First-principles data

rMS-RPBEl run on BaSrCd2Hg2 (space group Imm2) (remark: doubtful: it includes the strain energy of another functional's geometry) finished: alloy formation enthalpy from the F-43m parent compounds BaSrHg4 and BaSrCd4 = -15.22 meV atom⁻¹